First-principles data

When Au₄In₄Sr in P4₂/nmc is calculated with DFT (r2SCAN), the average volume per atom is 24 Å³/atom.
We ran r2SCAN+rVV10 on C10H18N2O6Zn2 in P21/c and found that its me* is 1.20 mₑ.
When Cs2PbI4 in C2/m is calculated with r2SCAN+rVV10, the distance between the nearest lead and iodine atoms is 3.22 angstrom and the distance between the nearest cesium and iodine atoms is 3.84 angstrom.
We ran r2SCAN+rVV10 on C₁₃H₁₄CuN₄O₂S in P-1 and found that its 3d-projected electron count per Cu site in the occupied bands is 9.3, its occupied Cu 3d band centre relative to the VBM is -2.77 eV, its 2p-projected electron count per C site in the occupied bands is 2.6, its occupied C 2p band centre relative to the VBM is -5.56 eV, its 2p-projected electron count per O site in the occupied bands is 4.7 and its occupied O 2p band centre relative to the VBM is -4.21 eV.
We ran DFT (r2SCAN) on Ga₄S₇Sn in Pmn2₁ and found that its 11 component of the elastic stiffness tensor in Voigt notation is 55.4 GPa, its 12 component of the elastic stiffness tensor in Voigt notation is 16.9 GPa, its 13 component of the elastic stiffness tensor in Voigt notation is 8.0 GPa, its 22 component of the elastic stiffness tensor in Voigt notation is 50.6 GPa, its 23 component of the elastic stiffness tensor in Voigt notation is 5.0 GPa and its 33 component of the elastic stiffness tensor in Voigt notation is 74.6 GPa.
We ran DFT (r2SCAN) on PuRh2Au in P4/mmm and found that its DOS(EF) is 0.83 per eV per atom.
When La2Pd3Ga4Sn in P-4m2 is calculated with DFT (r2SCAN), the ρλ product along the least favorable axis is 42.9 ×10⁻¹⁶ Ω m².
When 119Sn Mössbauer spectroscopy of B₁₂H₁₂Sn in C2/c is calculated with DFT (r2SCAN), the Sn isomer shift relative to CaSnO₃ or SnO₂ is 4.34 mm/s, the Mössbauer quadrupole splitting of tin is -0.41 mm/s, the principal EFG component Vzz at the Sn site is 4.96 ×10²¹ V/m² and the tin electric field gradient (EFG) asymmetry parameter is 0.13.
When BaEu₂O₅Zn in Pnma is calculated with DFT (r2SCAN), the magnetic moment per atom is 1.3 Bohr magnetons per atom.
When F₈HgSr₂ in Immm is calculated with DFT (r2SCAN), the distance between the nearest mercury and fluorine atoms is 2.00 angstrom, the shortest F–F distance is 2.39 angstrom and the distance between the nearest strontium and fluorine atoms is 2.46 angstrom.
We ran DFT (r2SCAN) on Cu2PtO4 in C2/m and found that its magnetic moment per atom is 0.0 Bohr magnetons per atom.
When Hf10NbAlSb4 in I422 is calculated with DFT (r2SCAN), the 5d-projected local density of states at the Fermi level per eV per hafnium atom is 0.94, the 4d-projected local density of states at the Fermi level per eV per niobium atom is 0.86, the 3p-projected local density of states at the Fermi level per eV per aluminum atom is 0.28, the 5s-projected local density of states at the Fermi level per eV per antimony atom is 0.018 and the 5p-projected local density of states at the Fermi level per eV per antimony atom is 0.11.
We ran DFT (r2SCAN) on BaCuFO₄P in P2₁2₁2₁ and found that its bulk modulus is 85 GPa.
We ran r2SCAN+rVV10 shifted to the HSE06 gap on Cl₄In₂Sr in C2/m and found that its absorption threshold for vertical transitions at α = 1 μm⁻¹ is 3.74 eV, its theoretical E_onset − Eg is 0.42 eV, its absorption threshold for vertical transitions at α = 10 μm⁻¹ is 4.17 eV, its coefficient of direct absorption for 589 nm light is 0.00 per μm and its η_max of an ideal 0.5 μm thick solar cell (direct transitions only) is 0.5 %.
We ran DFT (r2SCAN) on Hf₅In₂Nb in I4/mmm and found that its density of states at the Fermi energy including spin-orbit interaction is 0.70 per eV per atom.
We ran DFT (r2SCAN) on Sc3Rh4In in R-3m and found that its 3d-projected local density of states at the Fermi level per eV per scandium atom is 0.22, its 4d-projected local density of states at the Fermi level per eV per rhodium atom is 0.10, its 5s-projected local density of states at the Fermi level per eV per indium atom is 0.012 and its 5p-projected local density of states at the Fermi level per eV per indium atom is 0.27.